Within DFT-r2SCAN, Ti₂VPdN in P4/mmm, tetragonal is found to have a magnetic moment of 0.00 μB per atom.
Within r2SCAN+rVV10, CsBePaSe₄ in P2₁/m, monoclinic is found to have a volume of 27.7 Å³ per atom.
Within DFT-r2SCAN, LaSc₂Fe₉ in R3̄m, rhombohedral is found to have a states at the Fermi level per eV per atom of its element (La 5d) of 0.28, a states at the Fermi level per eV per atom of its element (La 4f) of 0.089, a states at the Fermi level per eV per atom of its element (Sc 3d) of 0.47 and a states at the Fermi level per eV per atom of its element (Fe 3d) of 0.50.
C17H13CuIN3S in P-1 was studied in r2SCAN+rVV10, where its electrons per atom (filled shells, N 2p) equals 3.1, its band centre from the valence band top (filled shells, N 2p) equals -6.06 eV, its electrons per atom (filled shells, H 1s) equals 0.6, its band centre from the valence band top (filled shells, H 1s) equals -7.17 eV, its electrons per atom (filled shells, Cu 3d) equals 9.7 and its band centre from the valence band top (filled shells, Cu 3d) equals -1.13 eV.
Ca3Pd2In2 in Pbcm was studied in DFT-r2SCAN, where its formation energy equals -0.72 eV per atom.
C₇H₆Br₂N₄Zn in P2₁/c, monoclinic was studied in r2SCAN+rVV10, where its shear modulus equals 7.2 GPa, its Young's modulus equals 18.8 GPa, its Poisson ratio equals 0.31, its density equals 2.44 g/cm³, its hydrostatic bulk modulus equals 14.6 GPa and its universal anisotropy index equals 3.3.
Na₃Cd₃ReO₈ in R3̄m, rhombohedral was studied in DFT-r2SCAN, where its nearest neighbours (Re–O) equals 1.89 Å, its nearest neighbours (Cd–O) equals 2.20 Å and its nearest neighbours (Na–O) equals 2.37 Å.
Co₈IrS₈ in Fm3̄m, cubic was studied in DFT-r2SCAN, where its mean Bader charge (Co) equals 0.51 e, its mean Bader charge (Ir) equals 0.50 e and its mean Bader charge (S) equals -0.57 e.